Computed values

amorphous In76Ga24 oxide by r²SCAN with HSE06's shift (remark: a learned potential made the glass) → refractive index at 633 nm 2.093
Sn0.54In0.29Ge0.17O1.86 glass by r²SCAN with HSE06's shift (remark: a learned potential made the glass) → refractive index at 633 nm 2.041
In0.64Zn0.21Ga0.09Sn0.06O1.43 glass by r²SCAN with HSE06's shift (remark: a learned potential made the glass) → refractive index at 633 nm 2.113
SiH glass (atomic ratio Si:H = 51:49, mass density 1.983 g cm⁻³) by r²SCAN with HSE06's shift (remark: a learned potential made the glass; this method failed a lab check: refractive index) → refractive index at 633 nm 3.156
indium zinc oxide glass (Zn/(In+Zn) = 0.27) by r²SCAN with HSE06's shift (remark: a learned potential made the glass) → refractive index at 633 nm 2.158
In0.58Ga0.19Sn0.16Ge0.07O1.61 glass by r²SCAN with HSE06's shift (remark: a learned potential made the glass) → refractive index at 633 nm 2.053
amorphous B60H34Si6 at 1.976 g/cm³ by r²SCAN with HSE06's shift (remark: a learned potential made the glass; this method failed a lab check: refractive index) → refractive index at 633 nm 2.897
SiBNH glass (atomic ratio Si:B:N:H = 29:34:21:16, mass density 2.310 g cm⁻³) by r²SCAN with HSE06's shift (remark: a learned potential made the glass; this method failed a lab check: refractive index) → refractive index at 633 nm 3.047
silicon-nitrogen glass (48 at.% Si and 52 at.% N, mass density 2.539 g cm⁻³) by r²SCAN with HSE06's shift (remark: a learned potential made the glass; this method failed a lab check: refractive index) → refractive index at 633 nm 2.218
In0.61Si0.25Ga0.14O1.63 glass by r²SCAN with HSE06's shift (remark: a learned potential made the glass) → refractive index at 633 nm 1.910
Zn0.28Ga0.27In0.23Sn0.22O1.47 glass by r²SCAN with HSE06's shift (remark: a learned potential made the glass) → refractive index at 633 nm 2.032
gallium indium tin oxide glass (In/(Ga+In+Sn) = 0.34, Sn/(Ga+In+Sn) = 0.1) by r²SCAN with HSE06's shift (remark: a learned potential made the glass) → refractive index at 633 nm 2.004
Sn0.34In0.31Zn0.3Hf0.05O1.54 glass by r²SCAN with HSE06's shift (remark: a learned potential made the glass) → refractive index at 633 nm 2.092
zinc tin oxide glass (Sn/(Zn+Sn) = 0.48) by r²SCAN with HSE06's shift (remark: a learned potential made the glass) → refractive index at 633 nm 2.076
amorphous Zn68In14Ga9Sn9 oxide by r²SCAN with HSE06's shift (remark: a learned potential made the glass) → refractive index at 633 nm 2.082
indium gallium zinc oxide glass (Ga/(In+Ga+Zn) = 0.16, Zn/(In+Ga+Zn) = 0.06) by r²SCAN with HSE06's shift (remark: a learned potential made the glass) → refractive index at 633 nm 2.100